{"formula": "beta-gallium(II) sulfide", "sg": "P63/mmc, #194", "case": "-0.75% biaxial strain in the (0001) plane", "xc": "DFT (LDA)", "theoretical band-gap energy [eV]": 1.45, "observed": "unstrained GaS (P63/mmc): band gap = 2.4 eV (approximate)"}
{"formula": "ordered Ga0.5Al0.5As", "sg": "P3m1, #156", "xc": "DFT-r2SCAN", "theoretical band-gap energy [eV]": 1.29}